Calculations on monoclinic Zr2Ti3RuN6(010) surface (space group C2/m) (d_slab = 4.6 Å) with vdW-DF-C09 (remark: doubtful: it includes the strain energy of another functional's geometry) yield a surface energy of 3.10 J/m2.

Calculations on the (100) surface of La3Fe2B2N3 (space group I4/mmm) (5.5 Å film) with r²SCAN+rVV10 yield a surface energy of 1.87 J/m2.

With optPBE-vdW, we obtain for the (11-20) surface of Mg2Pb3S4Se (space group R-3m) (6.0 Å film) (remark: doubtful: it includes the strain energy of another functional's geometry) a surface energy of 0.66 J/m2.

Calculations on orthorhombic V3W2Mo3(010) surface (space group Immm) (d_slab = 10.9 Å) with PET-OMAD-S (machine-learned potential) yield a surface energy of 3.04 J/m2.

With PET-OMat-S (machine-learned potential), we obtain for rhombohedral AuCu2Sn3(11-20) surface (space group R-3) (d_slab = 7.3 Å) a surface energy of 0.63 J/m2.

Calculations on rhombohedral ordered Sn0.25Ge0.75(11-20) surface (space group R-3) (d_slab = 5.2 Å) with MACE-MPA-0 (machine-learned potential) yield a surface energy of 0.50 J/m2.

With HISS, we obtain for the (010) surface of Hf2Ti3Ge4 (space group P21/c) (6.8 Å film) (remark: doubtful: it includes the strain energy of another functional's geometry) a surface energy of 2.30 J/m2.

Calculations on tetragonal Sc5In2Al(100) surface (space group I4/mmm) (d_slab = 4.5 Å) with LDA (remark: doubtful: it includes the strain energy of another functional's geometry) yield a surface energy of 1.30 J/m2.

Calculations on hexagonal ScNbN2(11-20) surface (space group P6_3/mmc) (d_slab = 4.6 Å) with AM05 (remark: doubtful: it includes the strain energy of another functional's geometry) yield a surface energy of 3.13 J/m2.

Calculations on tetragonal Ti2NbPd(110) surface (space group P4/mmm) (d_slab = 9.0 Å) with r2SCAN yield a surface energy of 2.10 J/m2.

Calculations on the (010) surface of Rh5Sn (space group Cmmm) (11.6 Å film) with SevenNet-l3i5 (machine-learned potential) yield a surface energy of 2.19 J/m2.

With r2SCAN, we obtain for the (010) surface of La6Te3SeS2 (space group C2/m) (19.3 Å film) a surface energy of 0.96 J/m2.

With SevenNet-l3i5 (machine-learned potential), we obtain for the (100) surface of InAl2Sb3 (space group C2) (6.7 Å film) a surface energy of 0.38 J/m2.

With PET-OMAD-S (machine-learned potential), we obtain for cubic TiW3(110) surface (space group Fm-3m) (d_slab = 4.4 Å) a surface energy of 2.98 J/m2.

With r2SCAN, we obtain for the (010) surface of TiV4Cr (space group C2/m) (8.3 Å film) a surface energy of 2.43 J/m2.

With PBEsol, we obtain for hexagonal HfTiSi(10-10) surface (space group P-62m) (d_slab = 12.0 Å) a surface energy of 2.62 J/m2.

With WC, we obtain for monoclinic BaPt2InSn(010) surface (space group P2_1/m) (d_slab = 9.3 Å) (remark: doubtful: it includes the strain energy of another functional's geometry) a surface energy of 0.95 J/m2.

With HSE06, we obtain for tetragonal ordered Hf0.25Zr0.75N(110) surface (space group P4/mmm) (d_slab = 9.1 Å) (remark: doubtful: it includes the strain energy of another functional's geometry) a surface energy of 1.59 J/m2.

Calculations on monoclinic K2TiBr4I2(001) surface (space group C2/m) (d_slab = 12.5 Å) with r2SCAN yield a surface energy of 0.07 J/m2.

Calculations on tetragonal BaSrZr2O6(100) surface (space group I-42m) (d_slab = 11.6 Å) with PBEsol yield a surface energy of 1.17 J/m2.

With PBEsol, we obtain for monoclinic IrInO4(001) surface (space group P2/c) (d_slab = 7.9 Å) a surface energy of 1.37 J/m2.

With BEEF-vdW, we obtain for monoclinic Y4CoAg(100) surface (space group C2/c) (d_slab = 8.1 Å) (remark: doubtful: it includes the strain energy of another functional's geometry) a surface energy of 1.05 J/m2.

With optB88-vdW, we obtain for hexagonal Sc3Pd2In3(10-10) surface (space group P-62m) (d_slab = 12.8 Å) (remark: doubtful: it includes the strain energy of another functional's geometry) a surface energy of 1.50 J/m2.

With optB88-vdW, we obtain for rhombohedral Pb4GeTe5(11-20) surface (space group R-3m) (d_slab = 8.9 Å) (remark: doubtful: it includes the strain energy of another functional's geometry) a surface energy of 0.38 J/m2.

Calculations on the (010) surface of CaPdGe (space group P21/c) (11.4 Å film) with PBEsol yield a surface energy of 1.14 J/m2.

Calculations on the (001) surface of Mn3Co2 (space group C2/c) (5.8 Å film) with optPBE-vdW (remark: doubtful: it includes the strain energy of another functional's geometry) yield a surface energy of 3.14 J/m2.

Calculations on tetragonal BaMg2Bi2(101) surface (space group I4/mmm) (d_slab = 13.2 Å) with r2SCAN yield a surface energy of 0.51 J/m2.

With PBEsol, we obtain for orthorhombic IrAl3(001) surface (space group Cmcm) (d_slab = 16.9 Å) a surface energy of 1.99 J/m2.

With r2SCAN, we obtain for tetragonal AuAgIn(110) surface (space group I4mm) (d_slab = 10.1 Å) a surface energy of 0.48 J/m2.

With PET-MAD-S 1.6 (machine-learned potential), we obtain for monoclinic Ca3YZr2N6(010) surface (space group C2/m) (d_slab = 15.1 Å) a surface energy of 2.19 J/m2.

Calculations on tetragonal Cs2NbSeCl5(100) surface (space group I4mm) (d_slab = 7.3 Å) with PET-OMAD-S+D3(BJ) (machine-learned potential) yield a surface energy of 0.26 J/m2.

With SevenNet-0 (machine-learned potential), we obtain for the (110) surface of Y2RuNi (space group P4/mmm) (7.1 Å film) a surface energy of 1.12 J/m2.